Rh₃W (space group P6₃/mmc), Pd substitutional on Rh (Pd_Rh), substitution level 1/18 by HSE03 (remark: doubtful: the average over energy may be far from the value at the Fermi level itself, and can even change the other way) -> density of states within about 0.4 eV of the Fermi energy 0.597 states/eV per atom
LaCu3Ge2 (space group P63/mmc), Ga substituting for Ge, 1 in 12 by r²SCAN+D3(BJ)-ATM -> density of states within about 0.4 eV of the Fermi energy 0.385 states/eV per atom
AlCr₄B₆ MAB phase, In substitutional on Al (In_Al), substitution level 1/4 by HISS -> density of states within about 0.4 eV of the Fermi energy 0.217 states/eV per atom
W₆Ta₅Hf (space group C2/m), neutral N in an interstitial position (Nᵢ), 24-atom simulation cell by r²SCAN+SOC -> density of states within about 0.4 eV of the Fermi energy 0.698 states/eV per atom
ZnRh₃Ca₂ (space group R3̄m), neutral Rh on the Zn site (Rh_Zn), 24-atom simulation cell by hybrid DFT (HSE06) -> density of states within about 0.4 eV of the Fermi energy 0.421 states/eV per atom
NpB₂ (space group P6/mmm), neutral vacancy on the B sublattice (V_B), 24-atom simulation cell by HISS -> density of states within about 0.4 eV of the Fermi energy 0.250 states/eV per atom, total spin magnetic moment of the cell 0.001 Bohr magnetons, highest spin moment of any atom 2.796 Bohr magnetons
ZnNi₄Ca₂P₃ (space group P4̄m2) by hybrid DFT (HSE06) -> density of states within about 0.4 eV of the Fermi energy 0.352 states/eV per atom
Mo2IrRh5 (space group Amm2) by SOGGA -> density of states within about 0.4 eV of the Fermi energy 0.775 states/eV per atom
Ba2ScPd4Sn3 (space group P-4m2) by DFT (PBEsol) -> density of states within about 0.4 eV of the Fermi energy 0.644 states/eV per atom
Sn₂Ge₅ (space group P1̄), P substitutional on Ge (P_Ge) (site 2 of 5), substitution level 1/20 by hybrid DFT (HSE06) -> density of states within about 0.4 eV of the Fermi energy 0.122 states/eV per atom
IrRhGe4 (space group I41/amd) by DFT (PBEsol) -> density of states within about 0.4 eV of the Fermi energy 0.418 states/eV per atom
Zr2CoNi (space group P21/m), Al substituting for Co, 25% Al by DFT (LDA) -> density of states within about 0.4 eV of the Fermi energy 0.822 states/eV per atom
hexagonal Pd₂Ge (space group P6̄2m), Ag substitutional on Pd (Ag_Pd) (11-fold site), 16.7% Ag substitution by WC -> density of states within about 0.4 eV of the Fermi energy 0.194 states/eV per atom
CuAg₉ (space group P2/m) by MS-B86bl -> density of states within about 0.4 eV of the Fermi energy 0.254 states/eV per atom
CaBa₇ (space group Fm3̄m), neutral Ba on the Ca site (Ba_Ca), 32-atom simulation cell by hybrid DFT (HSE06) -> density of states within about 0.4 eV of the Fermi energy 1.398 states/eV per atom
ZrLa₃O (space group Pm3̄m) by optB88-vdW -> density of states within about 0.4 eV of the Fermi energy 1.082 states/eV per atom
Sr2MgAg4Ga3 (space group P-4m2), neutral Mg-on-Ag antisite (site 1 of 3), 30-atom cell by hybrid DFT (HSE06) -> density of states within about 0.4 eV of the Fermi energy 0.431 states/eV per atom
PtCoO2 (space group R-3m), Al substituting for Pt, 1 in 7 by AM05+U (remark: doubtful) -> density of states within about 0.4 eV of the Fermi energy 0.217 states/eV per atom
Mo₅Ta₄ (space group I4/mmm), Hf substitutional on Ta (Hf_Ta), substitution level 1/12 by HISS -> density of states within about 0.4 eV of the Fermi energy 0.570 states/eV per atom
Sn₂La₅O₁₂ (space group C2/m), Tl substitutional on Sn (Tl_Sn), substitution level 1/4 by DFT (r2SCAN) -> density of states within about 0.4 eV of the Fermi energy 0.910 states/eV per atom
Mo₂SiGe₃ (space group Cm) by DFT (PBEsol) -> density of states within about 0.4 eV of the Fermi energy 0.211 states/eV per atom
Mn3Ir (space group Pm-3m), neutral Mn-on-Ir antisite, 32-atom cell by DFT (PBEsol) -> density of states within about 0.4 eV of the Fermi energy 1.411 states/eV per atom, spin polarization near E_F 4.93 %, total spin magnetic moment of the cell 8.585 Bohr magnetons, highest spin moment of any atom 0.743 Bohr magnetons
CuPdHf₄ (space group Cmmm), neutral Pd on the Cu site (Pd_Cu), 36-atom simulation cell by r²SCAN+D3(BJ)-ATM -> density of states within about 0.4 eV of the Fermi energy 0.599 states/eV per atom
SnInAu (space group P4₂/mmc), Ge substitutional on Sn (Ge_Sn), 25% Ge substitution by DFT (PBEsol) -> density of states within about 0.4 eV of the Fermi energy 0.360 states/eV per atom
Sc₃SiSe₂ (space group C2/c), neutral vacancy on the Sc sublattice (V_Sc) (site 2 of 2), 36-atom simulation cell by HSEsol -> density of states within about 0.4 eV of the Fermi energy 0.192 states/eV per atom
Al₁₂W (space group Im3̄), Cu substitutional on Al (Cu_Al), substitution level 1/48 by DFT (PBEsol) -> density of states within about 0.4 eV of the Fermi energy 0.387 states/eV per atom
CoMnSb (space group Fm3̄m), Ge substitutional on Sb (Ge_Sb) (site 1 of 2), substitution level 1/8 by HSE03 -> density of states within about 0.4 eV of the Fermi energy 0.363 states/eV per atom, spin polarization near E_F 5.77 %, total spin magnetic moment of the cell 39.23 Bohr magnetons, highest spin moment of any atom 3.948 Bohr magnetons
GaPtZr₄ (space group I422), Hf substitutional on Zr (Hf_Zr), substitution level 1/16 by DFT (r2SCAN) -> density of states within about 0.4 eV of the Fermi energy 0.992 states/eV per atom
NiTi₄C₂ (space group Cmcm), Al substitutional on Ni (Al_Ni), substitution level 1/6 by HISS -> density of states within about 0.4 eV of the Fermi energy 0.349 states/eV per atom
In4AsSb3 (space group P-1), S substituting for As, 1 in 4 by DFT (PBEsol) -> density of states within about 0.4 eV of the Fermi energy 0.519 states/eV per atom
Rh₃Ir₃Mo₂ (space group P6̄m2), Cu substitutional on Ir (Cu_Ir), substitution level 1/9 by hybrid DFT (HSE06) -> density of states within about 0.4 eV of the Fermi energy 0.572 states/eV per atom
CuAu₄ (space group I4/mmm), neutral vacancy on the Au sublattice (V_Au) (next to 12 Au), 25-atom simulation cell by DFT (r2SCAN) -> density of states within about 0.4 eV of the Fermi energy 0.260 states/eV per atom